Simulation summary

β-silicon nitride, Ag in an interstitial position (Ag$_{i}$), charge 0, spin 1/2, about C3h symmetry, nucleus: N with 3 Si at 1.73 to 1.74 Å, 5.98 Å from the atom with the most spin, mean of 6 alike
functional: HSE06
¹⁴N Fermi contact hyperfine constant: 1.17 MHz
¹⁴N anisotropic hyperfine constant b (A∥ = a + 2b): 0.07 MHz
¹⁴N nuclear quadrupole coupling constant: -2.36 MHz
EFG asymmetry (V$_{xx}$ − V$_{yy}$)/V$_{zz}$: 0.08
integrated spin magnetization in the atom's Voronoi volume: 0.002 electrons
spin-up minus spin-down p occupation in the atom's PAW sphere: 0.001 electrons